Calculated properties

ZrGe (space group Pnma), -2.25% biaxial strain in the (001) plane, other dimensions held by rMS-RPBEl → calculated band gap 0.0 eV [lab value: unstrained ZrGe (Pnma): band gap 0 eV (metallic, no gap)]
ZnHg2Mg2Te5 (space group I-4m2, no. 119) by HSE → calculated band gap 1.4 eV
AlMo3Nb3Hf (space group R3, no. 146) by MS2 → calculated band gap 0.0 eV
C4H7BrINTe2 (space group Cc, no. 9) by GGA-PBEsol → calculated band gap 1.6 eV